Formula	Space group	System	Functional	Remark	Surface energy [J/m2]
V₃W₃Mo	P1̄	(1 0 0) surface plane, thickness t = 9.2 Å	LDA	doubtful: it includes the strain energy of another functional's geometry	3.78
NbMnAs	P6̄2m	(101̄0) surface plane, thickness t = 11.1 Å	r2SCAN	not the ground state; doubtful	1.38
LaNiO₆I	P312	(112̄0) surface plane, thickness t = 7.8 Å	SOGGA	doubtful: it includes the strain energy of another functional's geometry	0.84
MgSc₂Co	P4/mmm	(1 1 0) surface plane, thickness t = 8.8 Å	HISS	doubtful: it includes the strain energy of another functional's geometry	1.43
Mg₂C₃	C2/m	(0 1 0) surface plane, thickness t = 14.0 Å	HSE06	-	0.73
Y₂SnC	P6₃/mmc	(101̄0) surface plane, thickness t = 6.2 Å	HSE06	doubtful: it includes the strain energy of another functional's geometry	1.29
MgCd₂Hg₂Te₅	Imm2	(0 1 0) surface plane, thickness t = 6.9 Å	r2SCAN	-	0.26
InBP₂	P3m1	(112̄0) surface plane, thickness t = 9.0 Å	r²SCAN+SOC	doubtful: it includes the strain energy of another functional's geometry	-0.12
SnHgS₂	P1̄	(0 0 1) surface plane, thickness t = 9.2 Å	r2SCAN	-	0.38
NaMn₃O₆	C2/m	(0 1 0) surface plane, thickness t = 12.6 Å	SevenNet-0 (machine-learned potential)	-	0.93
ZrTiAs₂Te₂	Imm2	(1 0 0) surface plane, thickness t = 7.2 Å	SevenNet-l3i5 (machine-learned potential)	-	0.83
Ag₄CuIn	P4/mmm	(1 1 0) surface plane, thickness t = 6.3 Å	HISS	doubtful: it includes the strain energy of another functional's geometry	0.86
Ti6CoCu5	C2/m	(001) surface, 6.3 Å film	PBEsol	-	2.02
CsTlTe	P3m1	(112̄0) surface plane, thickness t = 7.5 Å	r2SCAN	-	0.17
Rb2KCoH6	Fm-3m	(110) surface, 11.7 Å film	PET-OMat-S+D3(BJ) (machine-learned potential)	-	0.49
In2Ga2STe3	R3m	(11-20) surface, 6.2 Å film	HSE06	doubtful: it includes the strain energy of another functional's geometry	0.15
Sc₃RuPt₂	P4/mmm	(1 1 0) surface plane, thickness t = 4.6 Å	r2SCAN	-	1.61
Ru₂PtAg	R3m	(112̄0) surface plane, thickness t = 8.1 Å	r²SCAN+SOC	doubtful: it includes the strain energy of another functional's geometry	2.22
Sc3MnC3	Cmcm	(001) surface, 7.0 Å film	PET-OMat-S (machine-learned potential)	-	1.28
SrFeO₂Cl	C2/m	(1 1 0) surface plane, thickness t = 10.8 Å	r2SCAN	not the ground state	0.76
Sc₂Pd₂Ge	C2/c	(1 1 0) surface plane, thickness t = 9.5 Å	AM05	doubtful: it includes the strain energy of another functional's geometry	1.70
Ti₆Ta₂Mo	P3̄	(112̄0) surface plane, thickness t = 7.8 Å	HSE06	doubtful: it includes the strain energy of another functional's geometry	2.35
lambda-MnO₂	-	(0 0 1) surface plane, thickness t = 4.0 Å	r²SCAN+rVV10	not the ground state	1.37
SrAu₂Al₂	P4/nmm	(1 0 0) surface plane, thickness t = 8.9 Å	PET-MAD-S 1.6 (machine-learned potential)	-	0.97
Ti₃Ga	Pmmn	(1 0 0) surface plane, thickness t = 9.2 Å	HISS	doubtful: it includes the strain energy of another functional's geometry	2.22
Y₂RuF₂	I4/mmm	(1 0 0) surface plane, thickness t = 7.0 Å	r2SCAN	doubtful: it includes the strain energy of another functional's geometry	1.29
InAlBP₃	Imm2	(0 1 0) surface plane, thickness t = 9.2 Å	SevenNet-l3i5+D3(BJ) (machine-learned potential)	-	0.92
Pd₈In	I4/mmm	(1 1 0) surface plane, thickness t = 5.9 Å	BEEF-vdW	doubtful: it includes the strain energy of another functional's geometry	1.42
ZrCuGa	P-6m2	(11-20) surface, 8.3 Å film	HISS	doubtful: it includes the strain energy of another functional's geometry	2.11
LaCuIn3	I4mm	(100) surface, 4.5 Å film	PET-OMAD-S (machine-learned potential)	-	0.83
Y₂C	Fd3̄m	(0 0 1) surface plane, thickness t = 12.8 Å	MS0	doubtful: it includes the strain energy of another functional's geometry	0.87
MoCo₃Al₂	P4/mmm	(1 0 1) surface plane, thickness t = 10.5 Å	LDA	doubtful: it includes the strain energy of another functional's geometry	3.17